crystal & method & remark & result \\
\hline
Im-3m W(100) on Fm-3m HfN(100) & r2SCAN+rVV10 & - & work of separation W$_{sep}$ 6.60 J m⁻²; shortest interatomic distance across the interface 2.17 Å; contact potential difference V$_{CPD}$ 2.02 eV \\
film of I4$_1$md NbP (103) on Fm-3m RbF (100) & r2SCAN+rVV10 & this method failed a lab check: work of separation & work of separation W$_{sep}$ 0.460 J m⁻² \\
film of R-3m KPrS$_2$ (10-14) on R-3m KYS$_2$ (10-14) & r2SCAN+rVV10 & - & work of separation W$_{sep}$ 1.07 J m⁻²; shortest interatomic distance across the interface 2.79 Å; dipole potential step across the interface -0.174 eV \\
Nb (110) deposited on LiYF$_4$ (101) & r2SCAN+rVV10 & this method failed a lab check: a work of adhesion's change between two substrates & work of separation W$_{sep}$ 0.710 J m⁻²; work of adhesion (limited to the metal's work of cohesion) 0.714 J m⁻²; contact angle (CA) 135 degrees \\
film of I4/mcm Ir$_3$Si (001) on Fd-3m Y$_2$Ti$_2$O$_7$ (100) & r2SCAN+rVV10 & this method failed a lab check: work of separation & work of separation W$_{sep}$ 1.28 J m⁻² \\
film of R-3m B (01-12) on P4$_2$/mnm SnO$_2$ (100) & r2SCAN+rVV10 & - & work of separation W$_{sep}$ 3.43 J m⁻²; shortest interatomic distance across the interface 1.41 Å; dipole potential step across the interface -0.542 eV \\
film of R-3m NaErS$_2$ (10-14) on F-43m InP (110) & r2SCAN+rVV10 & - & work of separation W$_{sep}$ 0.644 J m⁻²; shortest interatomic distance across the interface 2.69 Å; dipole potential step across the interface -1.03 eV \\
P63/mmc Nb2AlC(10-10) on Fm-3m LaTe(100) & r2SCAN+rVV10 & - & work of separation W$_{sep}$ 1.34 J m⁻²; shortest interatomic distance across the interface 2.72 Å; contact potential difference V$_{CPD}$ 1.36 eV \\
film of I4/mmm Tb$_2$O$_2$Te (103) on Fd-3m Si (110), coincidence cell 2 & r2SCAN+rVV10 & - & work of separation W$_{sep}$ 1.39 J m⁻²; shortest interatomic distance across the interface 1.75 Å; dipole potential step across the interface -1.65 eV \\
Cmcm TiSi2(021) on Fm-3m HfO2(110) & r2SCAN+rVV10 & this method failed a lab check: work of separation & work of separation W$_{sep}$ 1.23 J m⁻² \\
film of Pm-3m TmAu (110) on P2/c ScNbO$_4$ (010) & r2SCAN+rVV10 & this method failed a lab check: work of separation & work of separation W$_{sep}$ 1.58 J m⁻² \\
P31c Si3N4(10-10) on Pna21 CdP2(100) & r2SCAN+rVV10 & - & work of separation W$_{sep}$ 1.69 J m⁻²; shortest interatomic distance across the interface 2.14 Å; dipole potential step across the interface 0.453 eV \\